| formula | symmetry | functional | result |
|---|---|---|---|
| Mn5Ni | P-62m | AM05+SOC | average DOS within approximately ±0.2 eV of the Fermi level 1.310 states/eV per atom |
| C6H3F3 | C2/c | DFT (LDA) | theoretical E_gap 4.5 eV |
| TaCo5 | P-62m | SevenNet-l3i5 (machine-learned potential) | lowest zone-center optical phonon frequency (negative if imaginary) 104.0 1/cm |
| Pb2SSe | P3m1 | DFT (PBEsol) | harmonic mean of the directional hole effective masses 0.301 m0 |